First-principles data

1. As1 Ga1 S1 Zn1 [R3m]: r2SCAN theoretical minimum vertical gap between the valence and conduction bands 1.49 eV
2. CoS2O6F2 (cobalt(II) fluorosulfate) [P-3]: r2SCAN+U+rVV10 and HSE06 wavenumber of the highest-lying longitudinal polar phonon 1339 cm^-1
3. B1 H1 O4 Zn2 [P2_1], conduction-band electrons: r2SCAN+SOC thermoelectric power (TEP) at 900 K with doping of 1e+18 per cubic centimetre -540 μV K⁻¹, thermoelectric power (TEP) at 900 K with doping of 1e+19 per cubic centimetre -343 μV K⁻¹, thermoelectric power (TEP) at 900 K with doping of 1e+20 per cubic centimetre -160 μV K⁻¹
4. Mg2CdO3 [Cc]: r2SCAN RI for light linearly polarised in the direction θ = 15° (from z), φ = 180° (from x) 1.868, index of refraction for b-polarized light 1.870, RI for light linearly polarised in the direction θ = 75° (from z), φ = 0° (from x) 1.874
5. Ge2 Mg1 O6 Sr1 [C2/c]: r2SCAN band center of the strongest IR absorption 777 cm^-1, maximum IR mode intensity 847 km/mol, sum of infrared (IR) band intensities 5735 km/mol, wavenumber of the highest-lying longitudinal polar phonon 871 cm^-1
6. As1 Ba2 O6 Sc1 [Fm-3m]: r2SCAN (remark: without LO-TO splitting) maximum zone-center phonon frequency (no LO-TO splitting) 716 cm^-1
7. trigonal rubidium hexafluorogermanate: r2SCAN average on-site IFC (Rb) 39 N/m, average on-site IFC (Ge) 604 N/m, average on-site IFC (F) 143 N/m
8. In2Te3 (indium(III) telluride) [I4_1md], p-type carriers: HSE06+SOC thermoelectric power (TEP) at 300 K with doping of 1e+18 per cubic centimetre 384 μV K⁻¹, thermoelectric power (TEP) at 300 K with doping of 1e+19 per cubic centimetre 199 μV K⁻¹, thermoelectric power (TEP) at 300 K with doping of 1e+20 per cubic centimetre 80 μV K⁻¹, thermoelectric power (TEP) at 300 K with doping of 1e+21 per cubic centimetre 34 μV K⁻¹